intermediate in the gas-phase ligand-exchange reaction ReCl5 + AlI3 → ReCl4I + AlClI2, triplet, both the breaking and the forming bonds present
functional: PBE0-D3(BJ)//ωB97X-D3(BJ)
remark: not checked against measurements; strong spin-orbit coupling is left out
relative enthalpy ΔH at 298 K (isolated reactants taken as zero): -97.6 kJ/mol

reactant-side complex (gas-phase protolysis, Ga(NH2)F2 + NH3 → Ga(NH2)2F + HF), calculated as a singlet
functional: r2SCAN-D4//ωB97X-D3(BJ)
remark: not checked against measurements
relative enthalpy ΔH at 298 K (isolated reactants taken as zero): -123.3 kJ/mol

the reactant complex of the gas-phase reaction Mo(cyclo[CH2CHCHCHCHCHCH])(CO)2 + Si(OH)(CH3)(OSiH3)2 → MoH(cyclo[CH2CHCHCHCHCHCH])(OSi(CH3)(OSiH3)2)(CO)2, singlet; second reactant: a molecular model of a silanol beside a methyl; surface modeled: a low-k organosilicate
functional: r2SCAN-D4//ωB97X-D3(BJ)
remark: not checked against measurements
relative enthalpy ΔH at 298 K (isolated reactants taken as zero): -131.1 kJ/mol

TaH2(CH3)3···AlH2Cl product complex formed by gas-phase ligand exchange between TaH(CH3)3Cl and AlH3, calculated as a singlet
functional: r2SCAN-D4//ωB97X-D3(BJ)
remark: not checked against measurements
relative enthalpy ΔH at 298 K (isolated reactants taken as zero): -178.9 kJ/mol

the product complex of the gas-phase ligand exchange Si(CH3)(OCH3)3 + Al(CH3)3 → Si(CH3)2(OCH3)2 + Al(CH3O)(CH3)2, singlet
functional: ωB97M-V//ωB97X-D3(BJ)
remark: not checked against measurements
relative enthalpy ΔH at 298 K (isolated reactants taken as zero): -120.5 kJ/mol

an intermediate of the gas-phase oxidative addition Ru(dmbd)(CO)2 + PH3 → RuH(dmbd)(PH2)(CO)2, singlet, with both the old and the new bonds; dmbd: 2,3-dimethylbutadiene
functional: r2SCAN-D4//ωB97X-D3(BJ)
remark: not checked against measurements
relative enthalpy ΔH at 298 K (isolated reactants taken as zero): -75.5 kJ/mol

intermediate in the gas-phase ligand-exchange reaction RuF5 + Al(CH3)2Cl → RuClF4 + Al(CH3)2F, quartet, with both the old and the new bonds
functional: PW6B95-D3(BJ)//ωB97X-D3(BJ)
remark: not checked against measurements
relative enthalpy ΔH at 298 K (isolated reactants taken as zero): -241.5 kJ/mol

intermediate along the protonolysis pathway Pt(CH3O)F5(g) + CH3OH(g) → Pt(CH3O)2F4(g) + HF(g), triplet, whose only reacting bonds are the old Pt-F and the new H-F
functional: r2SCAN-D4//ωB97X-D3(BJ)
remark: not checked against measurements; a species has a lower, rearranged form; strong spin-orbit coupling is left out
relative enthalpy ΔH at 298 K (isolated reactants taken as zero): 3.8 kJ/mol

reactant-side complex (gas-phase protolysis, Sn(CH3O)3Cl + CH3OH → Sn(CH3O)4 + HCl), calculated as a singlet
functional: PW6B95-D3(BJ)//ωB97X-D3(BJ)
remark: not checked against measurements
relative enthalpy ΔH at 298 K (isolated reactants taken as zero): -44.8 kJ/mol

ReHF5···AlH2F product complex formed by gas-phase ligand exchange between ReF6 and AlH3, multiplicity = 2
functional: PW6B95-D3(BJ)//ωB97X-D3(BJ)
remark: not checked against measurements; strong spin-orbit coupling is left out
relative enthalpy ΔH at 298 K (isolated reactants taken as zero): -218.0 kJ/mol

WH(O)2Cl···GeH3Cl product complex formed by gas-phase ligand exchange between WO2Cl2 and GeH4, calculated as a singlet
functional: r2SCAN-D4//ωB97X-D3(BJ)
remark: not checked against measurements
relative enthalpy ΔH at 298 K (isolated reactants taken as zero): 50.5 kJ/mol

the reactant complex of the gas-phase oxidative addition Ir(EtCp) + HBr → IrH(EtCp)Br, triplet
functional: PW6B95-D3(BJ)//ωB97X-D3(BJ)
remark: not checked against measurements; strong spin-orbit coupling is left out
relative enthalpy ΔH at 298 K (isolated reactants taken as zero): -94.7 kJ/mol

the product complex of the gas-phase ligand exchange Rh(hfac)(CO)2 + BH3 → RhH(CO)2 + BH2OC(CF3)(CHC(CF3)(O)), singlet; hfac: hexafluoroacetylacetonate
functional: r2SCAN-D4//ωB97X-D3(BJ)
remark: not checked against measurements
relative enthalpy ΔH at 298 K (isolated reactants taken as zero): -86.3 kJ/mol

the reactant complex of the gas-phase ligand exchange HfH3I + BH3 → HfH4 + BH2I, singlet
functional: PBE0-D3(BJ)//ωB97X-D3(BJ)
remark: not checked against measurements
relative enthalpy ΔH at 298 K (isolated reactants taken as zero): -260.0 kJ/mol

reactant-side complex (gas-phase protolysis, Ga(OH)2F + H2O → Ga(OH)3 + HF), calculated as a singlet
functional: PW6B95-D3(BJ)//ωB97X-D3(BJ)
remark: not checked against measurements
relative enthalpy ΔH at 298 K (isolated reactants taken as zero): -73.2 kJ/mol

the reactant complex of the gas-phase ligand exchange Nb(CH3)3F2 + Al(CH3)3 → Nb(CH3)4F + Al(CH3)2F, singlet
functional: r2SCAN-D4//ωB97X-D3(BJ)
remark: not checked against measurements
relative enthalpy ΔH at 298 K (isolated reactants taken as zero): -58.9 kJ/mol

YCl3···(CH3)2NNH2 reactant complex on the gas-phase protonolysis pathway to Y(CH3N(CH3)NH)Cl2 + HCl, calculated as a singlet
functional: PBE0-D3(BJ)//ωB97X-D3(BJ)
remark: not checked against measurements
relative enthalpy ΔH at 298 K (isolated reactants taken as zero): -172.7 kJ/mol

product complex of the gas-phase ligand exchange Rh(hfac)(CO)2 + AlH(CH3)2 → RhH(CO)2 + Al(hfac)(CH3)2, singlet; hfac: hexafluoroacetylacetonate
functional: r2SCAN-D4//ωB97X-D3(BJ)
remark: not checked against measurements
relative enthalpy ΔH at 298 K (isolated reactants taken as zero): -217.5 kJ/mol

RuHCl3···Al(CH3)2Cl product complex formed by gas-phase ligand exchange between RuCl4 and AlH(CH3)2, calculated as a singlet
functional: PBE0-D3(BJ)//ωB97X-D3(BJ)
remark: not checked against measurements; a ground state's spin is unsure; spin-contaminated
relative enthalpy ΔH at 298 K (isolated reactants taken as zero): -262.1 kJ/mol

initial complex formed between Ru(CH2CHCHCH2)(CO)2 and H2O in the gas phase before the oxidative-addition step that yields RuH(CH2CHCHCH2)(OH)(CO)2, calculated as a singlet
functional: ωB97M-V//ωB97X-D3(BJ)
remark: not checked against measurements
relative enthalpy ΔH at 298 K (isolated reactants taken as zero): -55.5 kJ/mol

reactant complex of the gas-phase ligand exchange Cu(P(CH3)3)(acac) + AlCl3 → Cu(P(CH3)3)Cl + Al(acac)Cl2, singlet; acac: acetylacetonate
functional: PW6B95-D3(BJ)//ωB97X-D3(BJ)
remark: not checked against measurements
relative enthalpy ΔH at 298 K (isolated reactants taken as zero): -216.0 kJ/mol

the product complex of the gas-phase silylation Mo(CH2CHCH2)Cp(CO)2 + Si2Cl6 → Mo(SiCl3)Cp(CO)2 + SiCl3CH2CHCH2, singlet
functional: r2SCAN-D4//ωB97X-D3(BJ)
remark: not checked against measurements
relative enthalpy ΔH at 298 K (isolated reactants taken as zero): -88.3 kJ/mol

intermediate in the insertion channel leading to Y(SiClF2)Cl2 in the gas-phase YCl3 + SiF2 reaction, off-pathway species, S = 0, with both reactant-side and product-side bonds
functional: ωB97M-V//ωB97X-D3(BJ)
remark: not checked against measurements
relative enthalpy ΔH at 298 K (isolated reactants taken as zero): -115.6 kJ/mol

reactant-side complex (gas-phase protolysis, Ti(OH)F3 + H2O → Ti(OH)2F2 + HF), calculated as a singlet
functional: r2SCAN-D4//ωB97X-D3(BJ)
remark: not checked against measurements
relative enthalpy ΔH at 298 K (isolated reactants taken as zero): -46.2 kJ/mol